- baddeleyite (ZrO2), pair made of a germanium-on-zirconium substitution and an oxygen monovacancy, charge -2, on the O site with 3 Zr at 2.05 to 2.16 Å: DFT-r2SCAN (remark: the vacancy's electrons may be shared out unevenly) atoms-in-molecules (AIM) charge of one zirconium atom 4.4 Å from the defect's center 2.65 e, atoms-in-molecules (AIM) charge of one oxygen atom 5.1 Å from the defect's center -1.30 e